{"compound": "amorphous In-Ga-Zn-O (In:Ga:Zn = 1:3:2)", "system": "O atom (of a hydroxyl; neighbours Ga at 1.88 Å (which has 5 O), In at 2.59 Å (6 O); H at 0.968 Å; 0.97 Å from the defect) at interstitial H (charge +1; as a hydroxyl; nearest metals Ga at 2.4 Å, Zn at 2.6 Å, In at 3.0 Å, Ga at 3.1 Å and Zn at 3.3 Å), 1 eV broadening, energy scale calibrated to ZnO's measured peak", "method": "r2SCAN with a full core hole", "remark": "not checked against measurements; a learned potential made the glass", "peak absorption cross section at the oxygen K edge (1st peak out of 2) [Mb]": 1.34, "σ_abs at O K-edge peak 2 of 2 [Mb]": 0.90}
{"compound": "In-Zn-O in the amorphous phase (In:Zn at. ratio 1:1)", "system": "O atom (neighbours Zn at 1.95 Å (which has 4 O), Zn at 2.00 Å (4 O), Zn at 2.02 Å (4 O), In at 2.13 Å (5 O)), defect-free, quenched sample 7, 1 eV broadening, energy scale calibrated to ZnO's measured peak", "method": "r2SCAN with a full core hole", "remark": "not checked against measurements; a learned potential made the glass", "peak absorption cross section at the oxygen K edge (1st peak out of 2) [Mb]": 1.03, "σ_abs at O K-edge peak 2 of 2 [Mb]": 0.45}
{"compound": "Ga-Zn-O in the amorphous phase (Ga:Zn at. ratio 1:5)", "system": "O atom (neighbours Ga at 1.80 Å (which has 4 O), Zn at 1.89 Å (4 O), Zn at 1.90 Å (4 O)), defect-free, quenched sample 3, 1 eV broadening, energy scale calibrated to ZnO's measured peak", "method": "r2SCAN with half a core hole", "remark": "not checked against measurements; a learned potential made the glass", "peak absorption cross section at the oxygen K edge (1st peak out of 2) [Mb]": 1.52, "σ_abs at O K-edge peak 2 of 2 [Mb]": 0.52}
{"compound": "amorphous In-Ga-Zn-O (In:Ga:Zn = 1:4:1)", "system": "O atom (neighbours Zn at 1.88 Å (which has 4 O), Ga at 1.89 Å (5 O), Zn at 1.99 Å (4 O), Ga at 2.15 Å (5 O)), defect-free, quenched sample 7, 1 eV broadening, energy scale calibrated to ZnO's measured peak", "method": "r2SCAN with half a core hole", "remark": "not checked against measurements; a learned potential made the glass", "peak absorption cross section at the oxygen K edge (1st peak out of 4) [Mb]": 0.84, "σ_abs at O K-edge peak 2 of 4 [Mb]": 1.29, "O K-edge XANES intensity at the top of peak 3 of 4 (as a cross section) [Mb]": 0.70, "peak absorption cross section σ_peak at the oxygen K edge (4th peak out of 4) [Mb]": 0.46}
{"compound": "amorphous In-Ga-Zn oxide (In:Ga:Zn = 1:3:6)", "system": "O atom (neighbours Ga at 1.89 Å (which has 4 O), Zn at 1.93 Å (4 O), In at 2.07 Å (6 O)), defect-free, quenched sample 5, 1 eV broadening, energy scale calibrated to ZnO's measured peak", "method": "LAK with a full core hole on r2SCAN geometries", "remark": "not checked against measurements; a learned potential made the glass", "peak absorption cross section at the oxygen K edge (1st peak out of 4) [Mb]": 0.91, "σ_abs at O K-edge peak 2 of 4 [Mb]": 0.92, "O K-edge XANES intensity at the top of peak 3 of 4 (as a cross section) [Mb]": 0.68, "peak absorption cross section σ_peak at the oxygen K edge (4th peak out of 4) [Mb]": 0.54}
{"compound": "amorphous In-Ga-Zn oxide (In:Ga:Zn = 3:1:2)", "system": "O atom (neighbours In at 2.07 Å (which has 6 O), In at 2.13 Å (6 O), In at 2.15 Å (6 O)), defect-free, quenched sample 5, 1 eV broadening, energy scale calibrated to ZnO's measured peak", "method": "r2SCAN with half a core hole", "remark": "not checked against measurements; a learned potential made the glass", "peak absorption cross section at the oxygen K edge (1st peak out of 4) [Mb]": 1.02, "σ_abs at O K-edge peak 2 of 4 [Mb]": 0.89, "O K-edge XANES intensity at the top of peak 3 of 4 (as a cross section) [Mb]": 0.91, "peak absorption cross section σ_peak at the oxygen K edge (4th peak out of 4) [Mb]": 0.95}
{"compound": "In-Zn-O in the amorphous phase (In:Zn at. ratio 2:1)", "system": "O atom (neighbours Zn at 1.98 Å (which has 3 O), Zn at 2.09 Å (5 O), In at 2.20 Å (6 O), In at 2.23 Å (5 O); 2.45 Å from the defect) at an O vacancy (charge 0; the missing O was bonded to 3 In and 1 Zn; nearest metals In at 1.7 Å, Zn at 1.8 Å, In at 2.2 Å, In at 3.0 Å and In at 3.3 Å), 1 eV broadening, energy scale calibrated to ZnO's measured peak", "method": "LAK with a full core hole on r2SCAN geometries", "remark": "not checked against measurements; a learned potential made the glass; it may ionize in a larger cell", "peak absorption cross section at the oxygen K edge (1st peak out of 3) [Mb]": 0.77, "σ_abs at O K-edge peak 2 of 3 [Mb]": 0.83, "O K-edge XANES intensity at the top of peak 3 of 3 (as a cross section) [Mb]": 0.81}
{"compound": "amorphous In-Ga-Zn-O (In:Ga:Zn = 2:1:3)", "system": "O atom (neighbours Ga at 1.86 Å (which has 4 O), Ga at 1.96 Å (5 O), In at 2.24 Å (6 O), Ga at 2.33 Å (5 O)), defect-free, quenched sample 1, 1 eV broadening, energy scale calibrated to ZnO's measured peak", "method": "LAK with a full core hole on r2SCAN geometries", "remark": "not checked against measurements; a learned potential made the glass", "peak absorption cross section at the oxygen K edge (1st peak out of 2) [Mb]": 1.30, "σ_abs at O K-edge peak 2 of 2 [Mb]": 0.64}
{"compound": "Ga-Zn-O in the amorphous phase (Ga:Zn at. ratio 2:1)", "system": "O atom (neighbours Ga at 1.85 Å (which has 4 O), Ga at 1.86 Å (4 O), Ga at 1.98 Å (4 O)), defect-free, quenched sample 7, 1 eV broadening, energy scale calibrated to ZnO's measured peak", "method": "LAK with a full core hole on r2SCAN geometries", "remark": "not checked against measurements; a learned potential made the glass", "peak absorption cross section at the oxygen K edge (1st peak out of 3) [Mb]": 1.19, "σ_abs at O K-edge peak 2 of 3 [Mb]": 0.93, "O K-edge XANES intensity at the top of peak 3 of 3 (as a cross section) [Mb]": 0.32}
{"compound": "Ga-Zn-O in the amorphous phase (Ga:Zn at. ratio 1:2)", "system": "O atom (neighbours Ga at 1.89 Å (which has 4 O), Zn at 1.99 Å (4 O), Zn at 2.00 Å (4 O), Zn at 2.11 Å (4 O)), defect-free, quenched sample 6, 1 eV broadening, energy scale calibrated to ZnO's measured peak", "method": "r2SCAN with half a core hole", "remark": "not checked against measurements; a learned potential made the glass", "peak absorption cross section at the oxygen K edge (1st peak out of 2) [Mb]": 1.50, "σ_abs at O K-edge peak 2 of 2 [Mb]": 0.49}
{"compound": "reduced-density amorphous InGaZnO₄ (ρ = 5.24 g cm⁻³)", "system": "O atom (neighbours Ga at 1.85 Å (which has 4 O), Zn at 1.95 Å (4 O), In at 2.01 Å (5 O)), defect-free, quenched sample 6, 1 eV broadening, energy scale calibrated to ZnO's measured peak", "method": "r2SCAN with a full core hole", "remark": "not checked against measurements; a learned potential made the glass", "peak absorption cross section at the oxygen K edge (1st peak out of 3) [Mb]": 0.97, "σ_abs at O K-edge peak 2 of 3 [Mb]": 1.12, "O K-edge XANES intensity at the top of peak 3 of 3 (as a cross section) [Mb]": 0.44}
{"compound": "amorphous Ga-Zn oxide (Ga:Zn = 5:1)", "system": "O atom (neighbours Ga at 1.77 Å (which has 4 O), Ga at 1.78 Å (4 O); 2.84 Å from the defect) at an O vacancy (charge +2; the missing O was bonded to 3 Ga; nearest metals Ga at 2.2 Å, Ga at 2.4 Å, Ga at 2.5 Å, Ga at 2.5 Å and Ga at 2.8 Å), 1 eV broadening, energy scale calibrated to ZnO's measured peak", "method": "r2SCAN with a full core hole", "remark": "not checked against measurements; a learned potential made the glass; includes a lasting rearrangement of the glass", "peak absorption cross section at the oxygen K edge (1st peak out of 5) [Mb]": 0.90, "σ_abs at O K-edge peak 2 of 5 [Mb]": 1.02, "O K-edge XANES intensity at the top of peak 3 of 5 (as a cross section) [Mb]": 0.49, "peak absorption cross section σ_peak at the oxygen K edge (4th peak out of 5) [Mb]": 0.45, "peak absorption cross section σ_peak at the oxygen K edge (5th peak out of 5) [Mb]": 0.39}
{"compound": "In-Zn-O in the amorphous phase (In:Zn at. ratio 1:5)", "system": "O atom (neighbours Zn at 1.88 Å (which has 4 O), Zn at 1.94 Å (5 O), Zn at 1.98 Å (4 O), Zn at 2.01 Å (4 O)), defect-free, quenched sample 4, 1 eV broadening, energy scale calibrated to ZnO's measured peak", "method": "LAK with a full core hole on r2SCAN geometries", "remark": "not checked against measurements; a learned potential made the glass", "peak absorption cross section at the oxygen K edge (1st peak out of 4) [Mb]": 0.79, "σ_abs at O K-edge peak 2 of 4 [Mb]": 0.92, "O K-edge XANES intensity at the top of peak 3 of 4 (as a cross section) [Mb]": 0.76, "peak absorption cross section σ_peak at the oxygen K edge (4th peak out of 4) [Mb]": 0.38}
{"compound": "amorphous In-Ga-Zn oxide (In:Ga:Zn = 1:1:2)", "system": "O atom (of a hydroxyl; neighbours Zn at 1.99 Å (which has 4 O), In at 2.27 Å (6 O), In at 2.36 Å (6 O); H at 0.967 Å; 0.97 Å from the defect) at interstitial H (charge +1; as a hydroxyl; nearest metals Zn at 2.4 Å, In at 2.6 Å, In at 2.7 Å, Zn at 2.9 Å and Zn at 3.0 Å), 1 eV broadening, energy scale calibrated to ZnO's measured peak", "method": "LAK with a full core hole on r2SCAN geometries", "remark": "not checked against measurements; a learned potential made the glass", "peak absorption cross section at the oxygen K edge (1st peak out of 3) [Mb]": 1.32, "σ_abs at O K-edge peak 2 of 3 [Mb]": 0.79, "O K-edge XANES intensity at the top of peak 3 of 3 (as a cross section) [Mb]": 0.71}
{"compound": "Ga-Zn-O in the amorphous phase (Ga:Zn at. ratio 1:1)", "system": "O atom (neighbours Ga at 1.86 Å (which has 4 O), Ga at 1.86 Å (5 O), Zn at 2.21 Å (4 O), Zn at 2.27 Å (5 O); 2.61 Å from the defect) at an O vacancy (charge +2; the missing O was bonded to 2 Ga and 1 Zn; nearest metals Zn at 1.5 Å, Ga at 2.1 Å, Ga at 2.9 Å, Zn at 3.1 Å and Ga at 3.3 Å), 1 eV broadening, energy scale calibrated to ZnO's measured peak", "method": "LAK with a full core hole on r2SCAN geometries", "remark": "not checked against measurements; a learned potential made the glass; includes a lasting rearrangement of the glass", "peak absorption cross section at the oxygen K edge (1st peak out of 4) [Mb]": 1.20, "σ_abs at O K-edge peak 2 of 4 [Mb]": 0.57, "O K-edge XANES intensity at the top of peak 3 of 4 (as a cross section) [Mb]": 0.76, "peak absorption cross section σ_peak at the oxygen K edge (4th peak out of 4) [Mb]": 0.38}
{"compound": "amorphous In-Ga-Zn oxide (In:Ga:Zn = 3:2:1)", "system": "O atom (neighbours Ga at 1.84 Å (which has 4 O), Ga at 1.86 Å (4 O), Zn at 2.13 Å (4 O), In at 2.62 Å (6 O)), defect-free, quenched sample 3, 1 eV broadening, energy scale calibrated to ZnO's measured peak", "method": "r2SCAN with a full core hole", "remark": "not checked against measurements; a learned potential made the glass", "peak absorption cross section at the oxygen K edge (1st peak out of 3) [Mb]": 0.80, "σ_abs at O K-edge peak 2 of 3 [Mb]": 1.19, "O K-edge XANES intensity at the top of peak 3 of 3 (as a cross section) [Mb]": 0.46}
{"compound": "amorphous In-Ga-Zn-O (In:Ga:Zn = 4:1:1)", "system": "O atom (neighbours Ga at 1.86 Å (which has 5 O), Ga at 1.89 Å (5 O), In at 2.23 Å (6 O), In at 2.29 Å (6 O)), defect-free, quenched sample 1, 1 eV broadening, energy scale calibrated to ZnO's measured peak", "method": "r2SCAN with half a core hole", "remark": "not checked against measurements; a learned potential made the glass", "peak absorption cross section at the oxygen K edge (1st peak out of 3) [Mb]": 0.93, "σ_abs at O K-edge peak 2 of 3 [Mb]": 1.26, "O K-edge XANES intensity at the top of peak 3 of 3 (as a cross section) [Mb]": 1.06}
{"compound": "In-Ga-O in the amorphous phase (In:Ga at. ratio 1:2)", "system": "O atom (neighbours Ga at 1.91 Å (which has 4 O), Ga at 1.95 Å (4 O), In at 2.15 Å (5 O); 1.7 Å from the defect) at an O vacancy (charge +2; the missing O was bonded to 1 In and 2 Ga; nearest metals Ga at 1.8 Å, In at 2.1 Å, Ga at 2.6 Å, Ga at 3.2 Å and In at 3.3 Å), 1 eV broadening, energy scale calibrated to ZnO's measured peak", "method": "LAK with a full core hole on r2SCAN geometries", "remark": "not checked against measurements; a learned potential made the glass; includes a lasting rearrangement of the glass", "peak absorption cross section at the oxygen K edge (1st peak out of 3) [Mb]": 1.30, "σ_abs at O K-edge peak 2 of 3 [Mb]": 0.81, "O K-edge XANES intensity at the top of peak 3 of 3 (as a cross section) [Mb]": 0.46}
{"compound": "amorphous In-Ga oxide (In:Ga = 2:1)", "system": "O atom (neighbours Ga at 1.97 Å (which has 5 O), In at 2.17 Å (6 O), Ga at 2.18 Å (5 O), In at 2.19 Å (7 O)), defect-free, quenched sample 5, 1 eV broadening, energy scale calibrated to ZnO's measured peak", "method": "r2SCAN with half a core hole", "remark": "not checked against measurements; a learned potential made the glass", "peak absorption cross section at the oxygen K edge (1st peak out of 4) [Mb]": 1.15, "σ_abs at O K-edge peak 2 of 4 [Mb]": 0.79, "O K-edge XANES intensity at the top of peak 3 of 4 (as a cross section) [Mb]": 0.83, "peak absorption cross section σ_peak at the oxygen K edge (4th peak out of 4) [Mb]": 0.79}
{"compound": "amorphous In-Ga-Zn-O (In:Ga:Zn = 2:1:1)", "system": "O atom (of a hydroxyl; neighbours In at 2.08 Å (which has 6 O), In at 2.29 Å (6 O), In at 2.51 Å (7 O); H at 0.982 Å; 0.98 Å from the defect) at interstitial H (charge +1; as a hydroxyl; nearest metals Zn at 2.5 Å, In at 2.5 Å, Ga at 2.7 Å, In at 2.7 Å and In at 2.9 Å), 1 eV broadening, energy scale calibrated to ZnO's measured peak", "method": "r2SCAN with half a core hole", "remark": "not checked against measurements; a learned potential made the glass; includes a lasting rearrangement of the glass", "peak absorption cross section at the oxygen K edge (1st peak out of 3) [Mb]": 0.76, "σ_abs at O K-edge peak 2 of 3 [Mb]": 1.23, "O K-edge XANES intensity at the top of peak 3 of 3 (as a cross section) [Mb]": 0.89}
{"compound": "In-Zn-O in the amorphous phase (In:Zn at. ratio 1:2)", "system": "O atom (neighbours Zn at 1.97 Å (which has 4 O), Zn at 1.99 Å (4 O), Zn at 2.09 Å (4 O), In at 2.16 Å (5 O)), defect-free, quenched sample 4, 1 eV broadening, energy scale calibrated to ZnO's measured peak", "method": "r2SCAN with a full core hole", "remark": "not checked against measurements; a learned potential made the glass", "peak absorption cross section at the oxygen K edge (1st peak out of 2) [Mb]": 0.89, "σ_abs at O K-edge peak 2 of 2 [Mb]": 0.89}
{"compound": "In-Ga-O in the amorphous phase (In:Ga at. ratio 1:5)", "system": "O atom (neighbours Ga at 1.83 Å (which has 4 O), Ga at 2.01 Å (5 O), In at 2.24 Å (5 O); 3.27 Å from the defect) at an O vacancy (charge 0; the missing O was bonded to 2 In and 2 Ga; nearest metals In at 2.0 Å, In at 2.0 Å, Ga at 2.1 Å, Ga at 2.5 Å and Ga at 3.1 Å), 1 eV broadening, energy scale calibrated to ZnO's measured peak", "method": "r2SCAN with half a core hole", "remark": "not checked against measurements; a learned potential made the glass", "peak absorption cross section at the oxygen K edge (1st peak out of 2) [Mb]": 1.37, "σ_abs at O K-edge peak 2 of 2 [Mb]": 0.79}
{"compound": "In-Ga-O in the amorphous phase (In:Ga at. ratio 1:1)", "system": "O atom (neighbours Ga at 2.00 Å (which has 4 O), In at 2.15 Å (5 O), In at 2.24 Å (6 O), In at 2.39 Å (6 O); 2.19 Å from the defect) at an O vacancy (charge +2; the missing O was bonded to 1 In and 3 Ga; nearest metals Ga at 2.2 Å, Ga at 2.3 Å, Ga at 2.3 Å, In at 2.7 Å and Ga at 3.0 Å), 1 eV broadening, energy scale calibrated to ZnO's measured peak", "method": "r2SCAN with a full core hole", "remark": "not checked against measurements; a learned potential made the glass", "peak absorption cross section at the oxygen K edge (1st peak out of 3) [Mb]": 1.46, "σ_abs at O K-edge peak 2 of 3 [Mb]": 0.51, "O K-edge XANES intensity at the top of peak 3 of 3 (as a cross section) [Mb]": 0.77}
{"compound": "amorphous In-Ga-Zn oxide (In:Ga:Zn = 2:3:1)", "system": "O atom (neighbours Ga at 1.98 Å (which has 5 O), Zn at 2.04 Å (4 O), In at 2.11 Å (5 O), Ga at 2.21 Å (5 O)), defect-free, quenched sample 7, rearranged to a lower form, 1 eV broadening, energy scale calibrated to ZnO's measured peak", "method": "r2SCAN with half a core hole", "remark": "not checked against measurements; a learned potential made the glass", "peak absorption cross section at the oxygen K edge (1st peak out of 3) [Mb]": 1.13, "σ_abs at O K-edge peak 2 of 3 [Mb]": 0.93, "O K-edge XANES intensity at the top of peak 3 of 3 (as a cross section) [Mb]": 1.20}
{"compound": "amorphous In-Ga-Zn-O (In:Ga:Zn = 2:1:2)", "system": "O atom (neighbours Ga at 1.90 Å (which has 4 O), Zn at 2.02 Å (4 O), In at 2.13 Å (5 O), In at 2.32 Å (5 O); 1.67 Å from the defect) at an O vacancy (charge +2; the missing O was bonded to 2 In, 1 Ga and 1 Zn; nearest metals Ga at 1.6 Å, Zn at 2.1 Å, In at 2.6 Å, In at 2.8 Å and Zn at 3.4 Å), 1 eV broadening, energy scale calibrated to ZnO's measured peak", "method": "r2SCAN with half a core hole", "remark": "not checked against measurements; a learned potential made the glass", "peak absorption cross section at the oxygen K edge (1st peak out of 4) [Mb]": 1.14, "σ_abs at O K-edge peak 2 of 4 [Mb]": 0.86, "O K-edge XANES intensity at the top of peak 3 of 4 (as a cross section) [Mb]": 0.57, "peak absorption cross section σ_peak at the oxygen K edge (4th peak out of 4) [Mb]": 0.53}
{"compound": "amorphous In-Ga-Zn-O (In:Ga:Zn = 2:2:1)", "system": "mean spectrum of 64 random O atoms, defect-free, 1 eV broadening, energy scale calibrated to ZnO's measured peak", "method": "LAK with a full core hole on r2SCAN geometries", "remark": "not checked against measurements; a learned potential made the glass", "height of the only peak in the O K-edge absorption cross-section [Mb]": 0.92}
{"compound": "Ga₂O₃ (amorphous)", "system": "O atom (neighbours Ga at 1.87 Å (which has 4 O), Ga at 1.91 Å (4 O), Ga at 1.92 Å (3 O); 3.22 Å from the defect) at an O vacancy (charge 0; the missing O was bonded to 3 Ga; nearest metals Ga at 1.4 Å, Ga at 1.7 Å, Ga at 2.5 Å, Ga at 3.3 Å and Ga at 3.4 Å), 1 eV broadening, energy scale calibrated to ZnO's measured peak", "method": "r2SCAN with a full core hole", "remark": "not checked against measurements; a learned potential made the glass", "peak absorption cross section at the oxygen K edge (1st peak out of 3) [Mb]": 0.85, "σ_abs at O K-edge peak 2 of 3 [Mb]": 1.39, "O K-edge XANES intensity at the top of peak 3 of 3 (as a cross section) [Mb]": 0.39}
{"compound": "In-Zn-O in the amorphous phase (In:Zn at. ratio 5:1)", "system": "O atom (neighbours In at 2.05 Å (which has 5 O), In at 2.06 Å (5 O), In at 2.13 Å (6 O)), defect-free, quenched sample 3, 1 eV broadening, energy scale calibrated to ZnO's measured peak", "method": "r2SCAN with half a core hole", "remark": "not checked against measurements; a learned potential made the glass", "peak absorption cross section at the oxygen K edge (1st peak out of 3) [Mb]": 1.01, "σ_abs at O K-edge peak 2 of 3 [Mb]": 0.83, "O K-edge XANES intensity at the top of peak 3 of 3 (as a cross section) [Mb]": 0.67}